DFT results

Crystal  Symmetry  System  Theory  Result
UFeAs$_2$  P4/nmm  Co-on-Fe substitution (CoFe), 12.5% Co  PBEsol  a 3.933 Å; unit cell dimension c 8.581 Å; mean dopant-site bond length (CN = 4) 2.383 Å; per-atom volume change ΔV/V$_0$ 0.163 %
SbTe  P-3m1  S-on-Te substitution (STe) (site 2 of 3), 1 in 24  rev-vdW-DF2  a 4.323 Å; unit cell dimension c 23.74 Å; mean dopant-site bond length (CN = 6) 3.039 Å; per-atom volume change ΔV/V$_0$ -0.910 %
Sr2PbO4-type cadmium stannate  -  Ru-on-Sn substitution (RuSn), 1 in 4  r2SCAN  a 5.567 Å; unit-cell parameter b 9.898 Å; unit cell dimension c 3.189 Å; mean dopant-site bond length (CN = 6) 2.023 Å; per-atom volume change ΔV/V$_0$ -1.042 %
Ba$_2$F$_5$  Ibam  Cl-on-F substitution (ClF) (site 2 of 3), 10% Cl  r2SCAN  a 7.123 Å; unit-cell parameter b 14.37 Å; unit cell dimension c 4.930 Å; mean dopant-site bond length (CN = 2) 2.465 Å; per-atom volume change ΔV/V$_0$ 7.097 %